When Bi_In in ZB InP (in its lowest form at each charge) is calculated with DFT-HSE06, the elastic dipole P at charge +1, Fermi level at the valence band maximum, with Pij = P δij (positive for expansion of the host) is 5.6 eV.